Calculated properties

formula, case, method, remark, result
interstitial O near the interface of amorphous HfO2 on amorphous In3GaZn2O8, "5.1 Å into the amorphous HfO2 from interface 1, bonded to 3 Hf + 1 O at charge +2, bonded to 3 Hf at charge -2", HISS, one site in one model; includes a wider rearrangement of the stack; the defect moves or rebonds away from this site; the same calculation in HSE06 missed its lab check, thermodynamic transition level ε(0/-2) relative to the valence band maximum of amorphous In3GaZn2O8 1.58 eV
N on O's site near the interface of amorphous Al2O3 on amorphous In3GaZn2O8, "5.3 Å into the amorphous Al2O3 from interface 1, at a site bonded to 4 Al", HISS, one site in one model; the same calculation in HSE06 missed its lab check, thermodynamic transition level ε(+1/0) relative to the valence band maximum of amorphous In3GaZn2O8 1.90 eV; thermodynamic transition level ε(0/-1) relative to the valence band maximum of amorphous In3GaZn2O8 2.60 eV